{"compound": "ordered Ba0.5Sr0.5F2", "space_group": "P4/mmm", "method": "MS1", "computed direct gap E_g,dir [eV]": 7.317}
{"compound": "SnAlSeS", "space_group": "Ima2", "method": "r²SCAN", "formation energy per atom [eV atom⁻¹]": -0.75}
{"compound": "NbVHf2N4", "space_group": "P3m1", "method": "GGA-PBEsol", "remark": "without LO-TO splitting", "highest-frequency Γ mode without LO–TO splitting [cm^-1]": 666}
{"compound": "Pd5Pt", "space_group": "P-6m2", "method": "r²SCAN", "density of electronic states g(E) within roughly 0.2 eV on either side of the Fermi level [states/eV per atom]": 2.129, "unscreened plasma energy averaged over polarisation directions [eV]": 6.342, "unscreened plasma energy in the basal plane [eV]": 6.826, "c-axis Drude plasma frequency [eV]": 5.240, "directionally averaged resistivity–mean free path product [10⁻¹⁶ Ω m²]": 4.808, "resistivity–mean free path product in the basal plane [10⁻¹⁶ Ω m²]": 3.966}